First-principles data

[r²SCAN] orthorhombic NiGe (space group Pnma, No. 62), Na in dilute solid solution: heat of solution of sodium on the germanium sublattice = 1.17 eV, solution energy of Na on the Ge site at saturation = 1.44 eV, relaxation volume of Na on the Ge site = 4.2 Å³, Na–vacancy binding energy for Na on the Ge site = 0.76 eV